When SrHgPb in P63mc is calculated with r²SCAN, the formation energy is -0.59 eV per atom.
When AgTe2Y in No. 113 is calculated with PBE, the density ρ is 6.26 g/cm^3, the decomposition energy ΔE_d (compound minus competing phases) is -7 meV atom⁻¹ and the cohesive energy of the solid is 3.82 eV per atom. Experiment gives it a density of 6.45 g/cm³ (tetragonal, AgGdTe2 type, X-ray).